Simulation summary

| Crystal | System | Theory | Remark | Result |
|---|---|---|---|---|
| substrate-free ZrO2 film with a thickness of 6 cation layers, cut parallel to the (111) plane of the polar Pca21 crystal | polar axis c, with 1 × (OH⁻ added on the positive face and H⁺ added on the negative face), doped with 1 Sr for Zr and 1 O vacancy per 46 Å² cell, dopants in the middle layers | PBEsol on r²SCAN+rVV10 geometries | not checked against measurements; the doped film is only metastable | solution energy (taking up rock-salt SrO and giving off monoclinic ZrO2) 0.964 eV per Sr |
| a free-standing (001) film of 6 cation layers cut from monoclinic (P21/c) Hf0.5Zr0.5O2 | Hf and Zr in alternate planes, 2×1 cell, bare, doped with 1 Sr for Hf and 1 O vacancy per 53 Å² cell, dopants in the middle layers | one-shot HSE06 on r²SCAN+rVV10 orbitals and geometries | not checked against measurements | solution energy (taking up rock-salt SrO and giving off monoclinic HfO2) 1.244 eV per Sr |